Within r2SCAN+rVV10 with HSE06 band edges, Fm-3m Au(111) on Pnma LaAsTe(001) (remark: this method failed a lab check: a barrier's change between two metals on one substrate) is found to have an n-type Schottky barrier height of 0.198 eV and a p-type Schottky barrier height of 0.258 eV.

Within r2SCAN+rVV10, Pnma Sr2Sn(101) on I4/mmm Sr4P2O(001) is found to have an interfacial work of separation of 0.864 J/m², a shortest film–substrate distance of 2.83 angstrom and an interface dipole barrier of 0.491 eV.

P63/mmc Ti3Al(10-10) on Pna21 BeSiN2(100) was studied in r2SCAN+rVV10, where its shortest film–substrate distance equals 2.27 angstrom and its interface dipole barrier equals 0.0378 eV.

the Sc (10-10)/single-layer ZrNCl contact was studied in r2SCAN+rVV10 with HSE06 band edges (remark: the sheet didn't stay whole; this method failed a lab check: a barrier's change between two contacts, against spectra), where its n-type Schottky barrier height equals -0.268 eV and its p-type Schottky barrier height equals 3.15 eV.